Calculated properties

| formula | case | functional | remark | axial ¹⁸⁷Re hyperfine coupling b (A∥ = a + 2b) [MHz] |
|---|---|---|---|---|
| wurtzite aluminum nitride | Re_Al, charge +3, spin 1/2, about Cs symmetry, nucleus: Re with 4 N at 1.85 to 1.89 Å, part of the defect and with the most spin | r2SCAN on HSE06 geometries | transition-metal guests' couplings missed their lab check; the orbital term is left out, and may be large | 161 |